* H_i defect in amorphous In-Zn oxide, cation ratio In:Zn = 1:5: HSE (remark: a learned potential made the glass; probably too shallow; leaves out levels buried in the valence band) site-to-site spread (SD) of the occupied H Kohn-Sham eigenvalue, charge state -1 0.21 eV
* H_i defect in amorphous In-Zn oxide, cation ratio In:Zn = 1:1: HSE06 (relaxed in HSE06) (remark: a learned potential made the glass; probably too shallow; leaves out levels buried in the valence band; some of its traps are shallow in r2SCAN, and may ionise in a larger cell) site-to-site spread (SD) of the occupied H Kohn-Sham eigenvalue, charge state -1 0.18 eV
* H interstitial in amorphous In-Ga-Zn-O (In:Ga:Zn = 2:1:2): HSE06 (relaxed in HSE06) (remark: a learned potential made the glass; probably too shallow; leaves out levels buried in the valence band) site-to-site spread (SD) of the occupied H Kohn-Sham eigenvalue, charge state -1 0.20 eV
* interstitial H in amorphous In-Ga-Zn oxide (In:Ga:Zn = 1:1:4): DD-PBE0 (remark: a learned potential made the glass; leaves out levels buried in the valence band) site-to-site spread (SD) of the occupied H Kohn-Sham eigenvalue, charge state -1 0.20 eV
* H interstitial in amorphous In-Ga-Zn-O (In:Ga:Zn = 1:1:2): DD-PBE0 (remark: a learned potential made the glass; leaves out levels buried in the valence band) site-to-site spread (SD) of the occupied H Kohn-Sham eigenvalue, charge state -1 0.23 eV
* H_i defect in amorphous Ga-Zn oxide, cation ratio Ga:Zn = 2:1: HISS (remark: a learned potential made the glass; leaves out levels buried in the valence band) site-to-site spread (SD) of the occupied H Kohn-Sham eigenvalue, charge state -1 0.34 eV
* H interstitial in amorphous In-Ga-Zn-O (In:Ga:Zn = 4:2:3): HSE06 (relaxed in HSE06) (remark: a learned potential made the glass; probably too shallow; leaves out levels buried in the valence band) site-to-site spread (SD) of the occupied H Kohn-Sham eigenvalue, charge state -1 0.22 eV
* H_i defect in amorphous In-Zn oxide, cation ratio In:Zn = 5:1: DD-PBE0 (remark: a learned potential made the glass; leaves out levels buried in the valence band) site-to-site spread (SD) of the occupied H Kohn-Sham eigenvalue, charge state -1 0.16 eV
* H_i defect in amorphous In-Zn oxide, cation ratio In:Zn = 1:3: DD-PBE0 (remark: a learned potential made the glass; leaves out levels buried in the valence band; some of its traps are shallow in r2SCAN, and may ionise in a larger cell) site-to-site spread (SD) of the occupied H Kohn-Sham eigenvalue, charge state -1 0.23 eV
* H interstitial in amorphous In-Ga-Zn-O (In:Ga:Zn = 10:1:1): r²SCAN (remark: a learned potential made the glass; probably too shallow; leaves out levels buried in the valence band) site-to-site spread (SD) of the occupied H Kohn-Sham eigenvalue, charge state -1 0.15 eV
* interstitial H in amorphous In-Ga-Zn oxide (In:Ga:Zn = 2:1:1): HSE06 (relaxed in HSE06) (remark: a learned potential made the glass; probably too shallow; leaves out levels buried in the valence band) site-to-site spread (SD) of the occupied H Kohn-Sham eigenvalue, charge state -1 0.21 eV
* H_i defect in amorphous In-Ga oxide, cation ratio In:Ga = 1:1: HISS (remark: a learned potential made the glass; leaves out levels buried in the valence band) site-to-site spread (SD) of the occupied H Kohn-Sham eigenvalue, charge state -1 0.27 eV
* H_i defect in amorphous In-Ga oxide, cation ratio In:Ga = 3:1: HISS (remark: a learned potential made the glass; leaves out levels buried in the valence band; some of its traps are shallow in r2SCAN, and may ionise in a larger cell) site-to-site spread (SD) of the occupied H Kohn-Sham eigenvalue, charge state -1 0.29 eV
* interstitial H in amorphous InGaZnO4 of low density (5.53 g/cm³): HSE06 (relaxed in HSE06) (remark: a learned potential made the glass; probably too shallow; leaves out levels buried in the valence band) site-to-site spread (SD) of the occupied H Kohn-Sham eigenvalue, charge state -1 0.21 eV
* H_i defect in amorphous Ga-Zn oxide, cation ratio Ga:Zn = 5:1: HISS (remark: a learned potential made the glass; leaves out levels buried in the valence band) site-to-site spread (SD) of the occupied H Kohn-Sham eigenvalue, charge state -1 0.21 eV
* interstitial H in amorphous In-Ga-Zn oxide (In:Ga:Zn = 4:1:1): DD-PBE0 (remark: a learned potential made the glass; leaves out levels buried in the valence band) site-to-site spread (SD) of the occupied H Kohn-Sham eigenvalue, charge state -1 0.12 eV